thallium lead iodide (Cmcm, orthorhombic); r²SCAN; average high-frequency dielectric constant 5.877; n_avg (long-wavelength limit, mean over directions) 2.424
RbKH₂ (P4/mmm, tetragonal); GGA-PBE; average high-frequency dielectric constant 2.812; n_avg (long-wavelength limit, mean over directions) 1.677; Δn (ne − no) -0.003
Cd4SeS3 (P-43m); GGA-PBEsol (remark: doubtful); average high-frequency dielectric constant 7.256
SnTiBa₂O₆ (Fm3̄m, cubic); GGA-PBEsol; average high-frequency dielectric constant 5.312; n_avg (long-wavelength limit, mean over directions) 2.305; Δn (ne − no) 0.000